SiGe5N8 (Pm), -2% biaxial strain in the (010) plane; DFT (PBEsol); volume per atom 11.7 A^3/atom
LuNi5 (P6/mmm), +1.12% shear strain between [0001] and [11-20]; RPBE; theoretical band gap 0.00 eV
W2Re2S7Se (Pm); DFT-LDA (remark: doubtful: it includes the strain energy of another functional's geometry); enthalpy of formation -0.71 eV per atom
NaLi2Bi3S6 (C2/m), +3% biaxial strain in the (010) plane, other dimensions held; PBE+D4 (remark: doubtful); hole conductivity effective mass (directional harmonic mean) 0.618 m_0
Ag2AlGaS4 (I-4); HSE06@PBE; theoretical band gap 2.69 eV
LuCuAsI (P3m1); revPBE; theoretical band gap 1.24 eV
RuRh (R-3m); DFT (PBEsol); volume per atom 13.4 A^3/atom
Ge2SiN4 (Cc); DFT-LDA; effective mass of electrons 0.32 m_0